Calculated properties

| Compound | Symmetry | System | Theory | Remark | IP [eV] | experimental value |
|---|---|---|---|---|---|---|
| 4H-SnS2 | - | ultrathin sheet, 1 layer thick | HSE06@PBE | - | 7.32 | SnS2 (P-3m1): ionisation energy = 6.44 eV (single crystal, 300 K, slight surface contamination, possible band bending, XPS) |
| InGa2Al2As5 | R3m | (11-20) face, film 8.1 angstroms in thickness | revPBE | - | 4.91 | - |
| GeSiN2O | Cm | (0 1 0) face, film 9.0 angstroms in thickness | r2SCAN+rVV10 | - | 6.83 | - |
| Rb3BrI2 | P4/mmm | (1 1 0) face, film 12.1 angstroms in thickness | vdW-DF-C09 | - | 4.77 | - |
| alpha-cristobalite GeO2 | P4_12_12 | (1 0 0) face, film 9.9 angstroms in thickness | PBE | - | 8.31 | - |
| SnBiSbTe4 | R3m | sheet, 2 layers | HSE06 | doubtful | 4.94 | - |
| Zn4S3Se | P3m1 | (11-20) face, film 3.8 angstroms in thickness | LDA | - | 6.37 | - |
| ZnSe | - | slab cut parallel to the (10-10) plane, thickness ≈ 10 Å | PBE+D3(BJ) | - | 5.70 | - |
| In3Ga2P3As2 | R3m | (11-20) surface, 8.2 Å film | PBE+D3(BJ) | - | 5.10 | - |
| BeGeAs2 | P3m1 | (11-20) face, film 7.6 angstroms in thickness | PBEsol | - | 5.24 | - |
| In2TeSe | - | ultrathin sheet | PBEsol | doubtful | 5.30 | - |
| perovskite NaSbO3 | Pnma | (1 0 0) face, film 5.5 angstroms in thickness | r2SCAN | - | 6.35 | - |
| MgGeO3 | C2/m | (100) surface, 18.5 Å film | PBEsol | - | 7.92 | - |
| HfSSe | P3m1 | sheet, 3 layers | LDA | doubtful | 5.82 | - |
| InS | P63/mmc | sheet, 2 layers | LDA | - | 6.23 | - |
| InGaAs2 | P3m1 | (11-20) face, film 4.1 angstroms in thickness | HSE06 | - | 5.85 | - |
| AlGa5Se6 | - | ultrathin sheet | PBE+D3 | doubtful | 5.75 | - |
| NaBH4 | P42/nmc | (001) surface, 11.6 Å film | r2SCAN | - | 7.10 | - |
| alpha-HgS | - | (10-10) face, film 11.9 angstroms in thickness | LDA | - | 6.12 | HgS (phase not stated): ionisation energy = 5.9 eV (photoelectric threshold) |
| MoSeTe | P-3m1 | ultrathin sheet, 1 layer thick | RPBE | doubtful | 5.34 | - |
| Hf2ZrSe6 | C2/m | ultrathin sheet, 3-layer-thick film | r2SCAN+D3(BJ)-ATM | - | 5.78 | - |
| Cd2PI | R3m | (11-20) face, film 4.3 angstroms in thickness | r2SCAN | - | 5.84 | - |
| 4H-SiC | - | (10-10) face, 5.3 Å layer with hydrogen surface passivation | BLYP | - | 4.96 | - |
| Be3Zn3S4Se2 | Cm | (0 1 0) face, film 11.2 angstroms in thickness | PBE | - | 6.12 | - |
| cinnabar CdTe | P3_121 | (10-10) face, film 17.0 angstroms in thickness | PBE+D3(BJ) | - | 4.59 | CdTe (phase not stated): ionisation energy = 5.78 eV (photothreshold) |
| Li2TaNbN4 | C2/m | (010) surface, 7.6 Å film | WC | - | 4.12 | - |
| Cs2SeBr6 | Fm-3m | (111) surface, 6.2 Å film | LDA | - | 6.41 | - |
| Tl2O | R-3m | ultrathin sheet, 2-layer-thick film | r2SCAN+rVV10 | - | 4.98 | - |
| SrCaF4 | P4/mmm | (101) surface, 6.5 Å film | PBE+D3(BJ) | - | 7.78 | - |
| HgZnSe2 | P3m1 | (11-20) surface, 6.3 Å film | PBE | - | 5.73 | - |
| CsCl | - | slab cut parallel to the (001) plane, roughly 14 Å in thickness, outermost Cs sites occupied by Ag | optB88-vdW | - | 7.25 | - |
| CdZnSeTe | P3m1 | (11-20) surface, 8.5 Å film | PBEsol | - | 5.47 | - |